DFT results

With r2SCAN meta-GGA, we obtain for Nb3W2Mo4 in P-3m1, #164 a calculated band-gap energy of 0.00 eV.

With HSE06 hybrid DFT, we obtain for Sr2BiAsO2Te3 in Cm, #8 (lattice parameters set to Sr2BiSbO2Te3 values) a calculated band-gap energy of 1.17 eV.

Calculations on 4H-SiC in P63mc, #186 with r2SCANh yield a calculated band-gap energy of 3.21 eV. When it is measured, the band gap is 3.2 eV (4H, indirect).

With r2SCAN-L, we obtain for VReSe4 in Cm, #8 (at a pressure of 6 GPa) a calculated band-gap energy of 0.00 eV.

With CAM-B3LYP, we obtain for ordered Hg0.2Zn0.8Se0.2Te0.8 in Cm, #8 (at a pressure of 3 GPa) a calculated band-gap energy of 4.38 eV.

With r2SCAN meta-GGA, we obtain for SrTa4O11 in P6322, #182 a calculated band-gap energy of 4.02 eV.

With revTPSS, we obtain for Sc2Ti6N in Fm-3m, #225 (ε_[001] = -1.5%, uniaxial) a calculated band-gap energy of 0.00 eV.

Calculations on H4MnNBr3 in P63, #173 (lattice parameters set to H4FeNBr3 values) with HSE06 hybrid DFT yield a calculated band-gap energy of 3.64 eV.